DFT results

Within DFT (PBEsol), the strontium platinum oxide Sr2PtO4 in Cmmm, #65 (remark: without LO-TO splitting) is found to have a maximum zone-center phonon frequency (no LO-TO splitting) of 526 cm⁻¹.
Na4H4TeS3 in Cm, #8 was studied in DFT (PBEsol) (remark: without LO-TO splitting), where its maximum zone-center phonon frequency (no LO-TO splitting) equals 3995 cm⁻¹.
Within PET-OMat-S (machine-learned potential), the Nb-Co-Pd compound NbCoPd in Imm2, #44 (remark: doubtful; without LO-TO splitting) is found to have a maximum zone-center phonon frequency (no LO-TO splitting) of 215 cm⁻¹.
Within r2SCAN meta-GGA, ordered NbGe0.25Sn0.75 in P-43m, #215 (remark: without LO-TO splitting) is found to have a maximum zone-center phonon frequency (no LO-TO splitting) of 259 cm⁻¹.
Within PET-OMat-S (machine-learned potential), the Cd-Ag compound Cd2Ag3 in Immm, #71 (-1.5% [001] uniaxial strain) (remark: without LO-TO splitting) is found to have a maximum zone-center phonon frequency (no LO-TO splitting) of 132 cm⁻¹.
Cd4HgSSe4 in R3m, #160 (under biaxial strain of -0.8% in the (0001) plane) was studied in PET-MAD-S 1.6 (machine-learned potential) (remark: without LO-TO splitting), where its maximum zone-center phonon frequency (no LO-TO splitting) equals 273 cm⁻¹.
Within r2SCAN+D3(BJ)-ATM, double perovskite K2LiAlH6 (under biaxial strain of +0.8% in the (001) plane) (remark: without LO-TO splitting) is found to have a maximum zone-center phonon frequency (no LO-TO splitting) of 1530 cm⁻¹.
Within DFT (PBEsol), wolframite-type GaTaO4 in P2/c, #13 (remark: without LO-TO splitting) is found to have a maximum zone-center phonon frequency (no LO-TO splitting) of 821 cm⁻¹.
the sodium niobium oxide NaNbO2 in R3m, #160 was studied in PET-OMat-S (machine-learned potential) (remark: without LO-TO splitting), where its maximum zone-center phonon frequency (no LO-TO splitting) equals 606 cm⁻¹.
Cu2ZnSnS2Te2 in Fmm2 was studied in N12 (remark: without LO-TO splitting), where its maximum zone-center phonon frequency (no LO-TO splitting) equals 287 cm⁻¹.
the hafnium iron nickel silicide HfFeNiSi2 in I-4m2, #119 (-2.4% [001] uniaxial strain) was studied in PET-OMat-S (machine-learned potential) (remark: without LO-TO splitting), where its maximum zone-center phonon frequency (no LO-TO splitting) equals 543 cm⁻¹.
Ca2MoO5 in C2 (at 3 GPa) was studied in PET-OMAD-S (machine-learned potential) (remark: without LO-TO splitting), where its maximum zone-center phonon frequency (no LO-TO splitting) equals 797 cm⁻¹.
Within SevenNet-l3i5 (machine-learned potential), the calcium magnesium selenide Ca4MgSe5 in R-3m, #166 (remark: without LO-TO splitting) is found to have a maximum zone-center phonon frequency (no LO-TO splitting) of 256 cm⁻¹.
LiTaRuSn in F-43m was studied in DFT (PBEsol) (remark: without LO-TO splitting), where its maximum zone-center phonon frequency (no LO-TO splitting) equals 424 cm⁻¹.
the yttrium niobium vanadium silicide Y4NbV3Si4 in I-42m, #121 was studied in DFT (PBEsol) (remark: without LO-TO splitting), where its maximum zone-center phonon frequency (no LO-TO splitting) equals 361 cm⁻¹.
LaCu4Pd in F-43m was studied in DFT (PBEsol) (remark: without LO-TO splitting), where its maximum zone-center phonon frequency (no LO-TO splitting) equals 270 cm⁻¹.
B2 MnPd was studied in HSE06 hybrid DFT (remark: not the ground state; without LO-TO splitting), where its maximum zone-center phonon frequency (no LO-TO splitting) equals 196 cm⁻¹.
the zirconium cobalt arsenide Zr2CoAs4 in P-4m2, #115 was studied in HSE06 hybrid DFT (remark: without LO-TO splitting), where its maximum zone-center phonon frequency (no LO-TO splitting) equals 355 cm⁻¹.
In4BAs2PSb2 in Cm, #8 was studied in DFT (PBEsol) (remark: without LO-TO splitting), where its maximum zone-center phonon frequency (no LO-TO splitting) equals 573 cm⁻¹.
Within r2SCAN meta-GGA, wolframite-type ScNbO4 in P2/c (remark: without LO-TO splitting) is found to have a maximum zone-center phonon frequency (no LO-TO splitting) of 821 cm⁻¹.
the hafnium ruthenium nitride Hf2RuN in Immm, #71 was studied in PET-OMat-S (machine-learned potential) (remark: without LO-TO splitting), where its maximum zone-center phonon frequency (no LO-TO splitting) equals 577 cm⁻¹.
Within Stillinger-Weber (force field), ordered Cd0.25Hg0.75Te in R3m, #160 (under 1.5 GPa) (remark: without LO-TO splitting) is found to have a maximum zone-center phonon frequency (no LO-TO splitting) of 204 cm⁻¹.
Pb4Se2STe in Cmmm was studied in r2SCAN meta-GGA (remark: without LO-TO splitting), where its maximum zone-center phonon frequency (no LO-TO splitting) equals 166 cm⁻¹.
Within HSE06 hybrid DFT, the Zn-Zr-Ti compound ZnZr3Ti2 in P4/mmm, #123 (remark: without LO-TO splitting) is found to have a maximum zone-center phonon frequency (no LO-TO splitting) of 236 cm⁻¹.
Within DFT (PBEsol), the Sc-Sn compound Sc2Sn in P63/mmc, #194 (remark: without LO-TO splitting) is found to have a maximum zone-center phonon frequency (no LO-TO splitting) of 242 cm⁻¹.
Be2Ge2P3Bi in C2, #5 was studied in PET-OMat-S (machine-learned potential) (remark: without LO-TO splitting), where its maximum zone-center phonon frequency (no LO-TO splitting) equals 565 cm⁻¹.
Ba2SrNBi in P4/mmm, #123 was studied in r2SCAN meta-GGA (remark: without LO-TO splitting), where its maximum zone-center phonon frequency (no LO-TO splitting) equals 137 cm⁻¹.
Within DFT (PBEsol), BaMgBiF in P4/nmm (-2% biaxial strain in the (001) plane) (remark: without LO-TO splitting) is found to have a maximum zone-center phonon frequency (no LO-TO splitting) of 275 cm⁻¹.
Within r2SCAN meta-GGA, Sc2PN in P4/mmm (at 3 GPa) (remark: without LO-TO splitting) is found to have a maximum zone-center phonon frequency (no LO-TO splitting) of 462 cm⁻¹.
Within PET-OMAD-S (machine-learned potential), CaCu4As2 in R-3m (+6.75% shear strain between [0001] and [1-100]) (remark: without LO-TO splitting) is found to have a maximum zone-center phonon frequency (no LO-TO splitting) of 239 cm⁻¹.
the scandium silver sulfide ScAgS2 in C2, #5 was studied in DFT (PBEsol) (remark: without LO-TO splitting), where its maximum zone-center phonon frequency (no LO-TO splitting) equals 316 cm⁻¹.
Bi2Sb4O8Se in P-1, #2 (with the lattice vectors of Bi2Sb4O8S) was studied in MACE-MPA-0 (machine-learned potential) (remark: without LO-TO splitting), where its maximum zone-center phonon frequency (no LO-TO splitting) equals 644 cm⁻¹.